First-principles data

When Ce₂GeCl₂ (space group P3̄m1) is calculated with HSE06+D3(BJ) (remark: doubtful), the calculated electronic band gap is 0.5 eV.
When PbSnMgTe3 (space group C2/c) (C2 order with 71% unlike pairs) is calculated with AK13 (remark: doubtful: a label or description may not fit the structure that was computed), the calculated electronic band gap is 1.0 eV.
We ran r²SCAN on Hf₅BSn₃ (space group P6₃/mcm) and found that its E_form is -0.6 eV atom⁻¹.
We ran GGA-PBEsol on B3 beryllium telluride ([110], [001] shear strain component = +2.25%) and found that its calculated E_g (direct) is 3.349 eV. Experiment gives unstrained BeTe (zinc blende, F-43m) a smallest direct gap of 4.1 eV (300 K, optical reflection).
When In3As2Sb (space group Immm) is calculated with HSE, the cell volume per atom is 25 A^3/atom.
When CoSe (cobalt(II) selenide) (space group I4/m) is calculated with r²SCAN, the calculated electronic band gap is 0.0 eV.
We ran r²SCAN on TaCo₂ (space group Cmmm) and found that its density of states within about 0.2 eV of the Fermi energy is 0.512 states/eV per atom.
When BaPd₃Ge (space group Imma) is calculated with r²SCAN, the bulk modulus is 86 GPa.